DFT results

According to r²SCAN+U, Co₂Mn₃O₈ in P4₃32 (element: O) has a surface oxygen vacancy formation energy of 1.48 eV.
At the r²SCAN+U level, RhTi₂₃O₄₈ in Cm (element: O) shows a surface oxygen vacancy formation energy of 3.37 eV.